{"compound": "gas-phase dissociative ionization e⁻ + WO2Et2 → WO2Et⁺ + C2H5 + 2 e⁻", "method": "CCSD(T)//ωB97X-D3(BJ)", "remark": "not checked against measurements", "0 K thermochemical limit for the reaction [eV]": 11.38}
{"compound": "extra W atom at an interstitial site inside free-standing monolayer WSi2N4", "method": "dielectric-dependent range-separated hybrid r2SCAN", "remark": "the same atoms are lower as another defect; such values missed their lab check", "transition level ε(+/0) measured from the VBM [eV]": 0.86, "donor ionization energy (+/0) [eV]": 2.40, "ε(+1/0) vs. vacuum [eV]": -4.93, "acceptor ionization energy (0/−) [eV]": 2.56, "transition level ε(0/−) measured down from the CBM [eV]": 0.70, "ε(0/-1) vs. vacuum [eV]": -3.23}
{"compound": "O vacancy near the interface of SiO2 on the ±c polar faces of 4H-SiC", "system": "3.1 Å into the amorphous SiO2 from interface 1, the Si face, (0001), of 4H-SiC against SiO2, total charge +1, reaction: Si-H-Si → Si-Si + H on a nearby anion", "method": "r2SCAN + harmonic transition-state theory", "remark": "one path at one site in one model; only H's modes are counted; no tunnelling; not checked against measurements", "hydrogen-to-deuterium isotope effect on the forward reaction rate at 125 °C": 1.8, "hydrogen-to-deuterium isotope effect on the forward reaction rate at 400 °C": 1.6, "hydrogen-to-deuterium isotope effect on the backward reaction rate at 125 °C": 3.1, "hydrogen-to-deuterium isotope effect on the backward reaction rate at 400 °C": 2.1}
{"compound": "CHCCHCC* dissociation to CCCHCC* + H* on the RuAl(110) surface exposing both Al and Ru", "method": "harmonic transition-state theory on rev-vdW-DF2", "remark": "this method missed its lab check on barriers", "log10 k_f(200 °C) in s⁻¹": 4.7, "log10 k_f(300 °C) in s⁻¹": 6.2, "log10 k_f(400 °C) in s⁻¹": 7.3, "log10(k_rev/s⁻¹) at 300 °C, per site at unit coverages": 7.7}